A Cl atom (in CH3AlCl; bonded to Al; accepting 3 H bonds from N) of the adsorbed product of the step N-H* + AlMe2Cl → N-AlMeCl* + CH4 on (10-10)-oriented AlN whose outermost Al atoms each carry one NH2 and whose outermost N atoms each carry one H (adsorbate coverage of 1.08 per nm²) was studied in PBEsol ΔSCF on r²SCAN+rVV10 geometries (remark: its lab check passed, but had no case like this; the product may have lower forms), where its binding energy E_b of the chlorine 2p3/2 level with respect to the vacuum level of the surface without adsorbates (calibrated to one measured line) equals 203.25 eV.
A Cl atom (in Cl3Hf; bonded to Hf; Cl-Hf 2.43 Å; one of 2 alike) of the adsorbed product of the step O-H* + HfCl4 → O-HfCl3* + HCl on (110)-oriented GaAs whose outermost Ga atoms each carry one OH and whose outermost As atoms each carry one H (adsorbate coverage of 0.74 per nm²) was studied in r²SCAN ΔSCF on r²SCAN+rVV10 geometries (remark: its lab check passed, but had no case like this; the surface is metastable, as it has a lower form; the product may have lower forms), where its binding energy E_b of the chlorine 2p3/2 level with respect to the vacuum level of the surface without adsorbates (calibrated to one measured line) equals 203.26 eV.
Within r²SCAN ΔSCF on r²SCAN+rVV10 geometries, a Cl atom (in C10H10ClHf; bonded to Hf, and to Ru of the surface) of reacted HfCp2Cl2 (split into C10H10ClHf (on Ru) and Cl (on Ru)) on bare Ru(0001) (coverage 0.99 per nm²) (remark: its lab check passed, but had no case like this; other products may be lower) is found to have a Cl 2p3/2 binding energy (referenced to the Fermi level, calibrated to one measured line) of 198.99 eV.
A Cl atom (bonded to B; one of 3 alike) of intact adsorbed BCl3 on dried a-SiO2 with strained, exposed Si atoms and 1.4 free OH groups per nm² (adsorbate coverage of 0.69 per nm²) was studied in HSE06 ΔSCF on r²SCAN+rVV10 geometries (remark: its lab check passed, but had no case like this; one small patch, and a learned potential made the glass; the surface is metastable, as it has a lower form; at best metastable, as a reacted form is lower), where its binding energy E_b of the chlorine 2p3/2 level with respect to the vacuum level of the surface without adsorbates (calibrated to one measured line) equals 204.76 eV.